compound; symmetry; case; functional; formation energy of a vacancy of the most electronegative species [eV]; ΔM_tot per vacancy [Bohr magnetons]
Rb3CaH5; P4/mmm, tetragonal; neutral H vacancy; r2SCAN; 0.86; 1